α-cristobalite SiO2(101) with 4.9 single silanols per nm², reaction O-SiH3* + HCOOH → O-SiH2(O2CH)* + H2 (co-reactant's ligand exchange; following O-H* + SiH3(NiPr2) → O-SiH3* + HNiPr2; the grafted Si is bonded to one O of the surface), 1.63 nm² cell; r2SCAN+rVV10; newly formed Si–O bond distance in the final state: 1.67 Å